| Crystal | Symmetry | System | Functional | Remark | Result |
|---|---|---|---|---|---|
| zircon thorium germanate | - | - | DFT (r2SCAN) | - | calculated bandgap energy 4.63 eV |
| Zr₂CuSi₄ | No. 63 | - | DFT (r2SCAN) | - | phonon-limited resistivity at 300 K along the most conductive direction (r2SCAN) 18.57 μΩ cm |
| HgNiF₆ | No. 148 | - | r2SCAN+U | - | V/N 12.6 Å³ per atom |
| BaAg₆Ge₂ | No. 123 | (113)-oriented surface | r2SCAN+rVV10 | - | surface energy per unit area 1.02 J/m2 |
| MnFeAl | P63/mmc | (10-13) surface | DFT (r2SCAN) | perhaps lowered by a distortion | surface energy per unit area 1.94 J/m2 |
| ThAl | Cmcm | - | DFT (r2SCAN) | - | net magnetization 0.00 μB/atom |
| orthorhombic nickel germanide | - | - | DFT (r2SCAN) | - | degree of cancellation of the positive thermal expansivity contribution by negative-γ phonon modes at T = 300 K (r2SCAN meta-GGA) 0.00 %; r2SCAN full-QHA average linear CTE at 300 K 13.2 ppm/°C; Young's modulus times the square of the r2SCAN mean linear thermal expansion coefficient at 300 K 27.8 J/(m³ K²) |
| wolframite-type manganese molybdate | - | - | r2SCAN+U, with HSE06's ε∞ | - | maximum zone-center phonon frequency with LO-TO splitting 875 cm-1; zero-frequency birefringence 1.10 |